DFT results

## InGaZnO$_{4}$ quenched into the amorphous state at 3 K ps⁻¹, O atom (bonded to 2 Ga and 1 Zn; 3.81 Å from the defect) at an O vacancy (charge 0; the missing O was bonded to 1 In, 1 Ga and 2 Zn; nearest metals Ga at 1.5 Å, Zn at 1.5 Å, In at 2.2 Å, Zn at 2.5 Å and Zn at 3.6 Å)
LAK on r2SCAN geometries results
remark: such values missed their lab check; a learned potential made the glass
quadrupole coupling C_Q of ¹⁷O: 4.76 MHz